Co-Pt-Al compound Co2PtAl3 (P4/mmm), (101) surface plane, slab thickness = 10.7 Å
functional: mBEEF
density of electronic states g(E) within roughly 0.2 eV on either side of the Fermi level: 0.414 states/eV per atom

Sc-W-Ru compound Sc4WRu5 (P4/mmm)
functional: optB88-vdW
density of electronic states g(E) within roughly 0.2 eV on either side of the Fermi level: 0.570 states/eV per atom

Y-Rh-Pd-In compound YRhPdIn (F-43m)
functional: r²SCAN+D3(BJ)-ATM+SOC
density of electronic states g(E) within roughly 0.2 eV on either side of the Fermi level: 0.643 states/eV per atom
mean Fermi velocity ⟨vF⟩: 5.026 10⁵ m/s

CaCuAs (calcium copper arsenide) (I41md)
functional: r²SCAN+D3(BJ)-ATM+SOC
density of electronic states g(E) within roughly 0.2 eV on either side of the Fermi level: 0.241 states/eV per atom